When an M-phase (P21/c) Hf0.5Zr0.5O2 (001) film with 6 layers of metal ions and vacuum on both sides (Hf and Zr in alternate planes, 2×1 cell, bare, doped with 2 Nd for Hf and 1 O vacancy per 53 Å² cell, dopants in the outermost cation layer at the face with the lower vacuum level before doping) is calculated with LDA on r²SCAN+rVV10 geometries (remark: not checked against measurements; includes a lasting rearrangement of the host), the solution energy of Nd taking up hexagonal Nd2O3 and giving off monoclinic HfO2 is -0.689 eV per Nd and the Δ(ΔE_vac) on doping (higher minus lower vacuum-level face of the undoped film) is 1.37 eV. We ran r²SCAN on r²SCAN+rVV10 geometries on an unsupported (100) nanosheet comprising 6 cationic layers of orthorhombic Pca21-ZrO2 (Nd-doped in the second cation plane, 2 Zr replaced and 1 O removed per 1×2 cell of 51 Å², no adsorbates, polar axis c) (remark: not checked against measurements) and found that its solution energy of Nd taking up hexagonal Nd2O3 and giving off monoclinic ZrO2 is 0.662 eV per Nd and its change in the vacuum level difference across the slab relative to the undoped slab (surface closer to the dopants minus surface farther away) is -0.67 eV.